Computed values

BaTa2O6 (space group Pbam) by GGA-PBE -> total magnetic moment per atom 0.0 μ_B/atom
KWF6 (space group Immm) by r2SCAN+U (remark: the magnetic order is undecided) -> total magnetic moment per atom 0.1 μ_B/atom
PrFeO<sub>3</sub> (space group I4/mmm) by r²SCAN (remark: 4f moments left out) -> total magnetic moment per atom 0.0 μ_B/atom
Fe<sub>2</sub>BO<sub>4</sub> (space group Pnma) by r²SCAN -> total magnetic moment per atom 0.0 μ_B/atom